PbGeO₃ (space group R-3) by HSE06 hybrid DFT -> magnetization M 0.00 μB per atom
LiSiAsSe (space group P3m1) by r2SCAN meta-GGA -> magnetization M 0.00 μB per atom
PtTcTi₂ (space group Fm-3m) by DFT (PBEsol) -> magnetization M 0.00 μB per atom
WCoP2 (space group P63/mmc) by r2SCAN meta-GGA -> magnetization M 0.00 μB per atom
AuK₅P₂ (space group P6₃/mmc) by r²SCAN+rVV10 -> magnetization M 0.00 μB per atom
ZnRuLu₂ (space group Amm2) by r2SCAN meta-GGA -> magnetization M 0.00 μB per atom
ZnNa₄PBr₃ (space group P6₃/mmc) by r2SCAN meta-GGA -> magnetization M 0.00 μB per atom
NiMgAs (space group Pnma) by r2SCAN meta-GGA -> magnetization M 0.00 μB per atom